Ca2Ga4IrRh3 (space group P-4m2, #115) by DFT-r2SCAN -> C_abs/V of a small sphere in water (400–700 nm) 20 μm²/μm³, C_abs/V of a small sphere in water (700–1350 nm) 5.0 μm²/μm³
Na4GaCr3O8 (space group R-3m) by r2SCAN+U shifted to the HSE06 gap -> ordinary index n_o at 589 nm (E ⊥ c) 1.97, refractive index for 589 nm light polarised parallel to the c-axis 1.83